First-principles data

interstitial Si near the interface of HfO2/SiO2 on Si(001), 2.2 Å into the amorphous SiO2 from interface 2, the first interface of SiO2 with HfO2, bonded to 4 O at charge +2, bonded to 2 O at charge 0 by DFT-HSE06 (remark: one site in one model; the defect moves or rebonds away from this site; its depth differs with its charge) → net spin moment, q = +2 0.00 μB, shortest interatomic distance from the Si atom to a bonded neighbour, O, charge state +2 1.583 Å, IAO charge of the Si atom, charge state +2 1.76 e
interstitial O near the interface of amorphous HfO2 on amorphous In2O3, 6.8 Å into the amorphous In2O3 from interface 1, bonded to 1 In + 2 O at charge +2, bonded to 4 In at charge -2 by DFT-HSE06 (remark: one site in one model; its depth differs with its charge) → net spin moment, q = -2 0.00 μB, shortest interatomic distance from the O atom to a bonded neighbour, In, charge state -2 2.031 Å, IAO charge of the O atom, charge state -2 -0.83 e
interstitial Si near the interface of Si4O5N2 on Si(001), 1.6 Å into the Si from interface 1, bonded to 1 N + 1 O + 1 Si at charge +2, bonded to 2 Si at charge -1 by DFT-HSE06 (remark: one site in one model; its depth differs with its charge) → net spin moment, q = -1 1 μB, d(Si–Si), shortest bond of the Si atom, q = -1 2.262 Å, IAO charge of the Si atom, charge state -1 -0.28 e, largest Hirshfeld atomic magnetic moment, on Si, in charge state -1 0.34 μB
extra O atom at an interstitial site near the amorphous ZrO$_2$/amorphous Al$_2$O$_3$ interface, amorphous Al$_2$O$_3$ side of interface 1, depth 1.5 Å, bound to 1 Al and 3 Zr in the +2 charge state, 3 Al and 1 Zr in the -2 state by DFT-HSE06 (remark: one site in one model; the defect moves or rebonds away from this site; its depth differs with its charge) → net spin moment, q = +1 1 μB, shortest interatomic distance from the O atom to a bonded neighbour, Al, charge state +1 1.866 Å, IAO charge of the O atom, charge state +1 -0.82 e, largest Hirshfeld atomic magnetic moment, on O, in charge state +1 0.72 μB
O vacancy near the interface of a ZrO$_2$ and SiO$_2$ bilayer on Si(001), ZrO$_2$ outermost, 3.7 Å deep in a-ZrO$_2$, measured from interface 3, the 2nd SiO$_2$/ZrO$_2$ interface, 3-fold Zr-coordinated site by DFT-HSE06 (remark: one site in one model) → net spin moment, q = 0 0.00 μB, minimum Zr–Zr distance across the vacancy (q = 0) 3.14 Å
Si dangling bond (backed by three C) with B in place of the Si near the interface of nitrided SiO2 on the polar faces of 4H-SiC, interface 1 of nitrided SiO$_2$ on Si-face 4H-SiC (0001), 0.7 Å into the 4H-SiC by DFT-HSE06 (remark: one site in one model) → net spin moment, q = -1 1 μB, shortest interatomic distance from the B atom to a bonded neighbour, C, charge state -1 1.666 Å, IAO charge of the B atom, charge state -1 -0.05 e, largest Hirshfeld atomic magnetic moment, on B, in charge state -1 0.29 μB
nitrogen vacancy near the HfO$_2$/GaN(0001) interface, GaN side of interface 1, the Ga-face (0001) of GaN facing HfO$_2$, 1.5 Å in, 4 Ga neighbours by DFT-HSE06 (remark: one site in one model) → net spin moment, q = 0 1 μB, minimum Ga–Ga distance across the vacancy (q = 0) 2.99 Å, largest Hirshfeld atomic magnetic moment, on Ga, in charge state 0 0.17 μB
interstitial O near the interface of amorphous SiO2 on amorphous InGaZnO4 (model 2), 0.4 Å into the amorphous SiO2 from interface 2, bonded to 2 O at charge +2, bonded to 1 Si + 2 Zn at charge -2 by DFT-HSE06 (remark: one site in one model) → net spin moment, q = +1 1 μB, d(O–O), shortest bond of the O atom, q = +1 1.307 Å, IAO charge of the O atom, charge state +1 -0.24 e, largest Hirshfeld atomic magnetic moment, on O, in charge state +1 0.58 μB